Simulation summary

| compound | symmetry | system | theory | remark | substitution energy [eV] |
|---|---|---|---|---|---|
| PbSnS2 | R-3m, no. 166 | Sb dopant on a Sn site, 1 in every 7 substituted | MS-PBEl | doubtful: it includes the strain energy of another functional's geometry | 1.17 |